{"compound": "CoSi₃P₃", "space_group": "P2₁", "method": "r2SCAN", "bulk modulus [GPa]": 127}
{"compound": "MgHf₃N₄", "space_group": "Pm3̄m", "method": "PBEsol", "bulk modulus [GPa]": 259}
{"compound": "Sc₇V₉O₂₄", "space_group": "P1", "method": "r2SCAN+U+rVV10", "bulk modulus [GPa]": 200}
{"compound": "Nb5Ge4", "space_group": "Pnma", "method": "r2SCAN", "bulk modulus [GPa]": 178}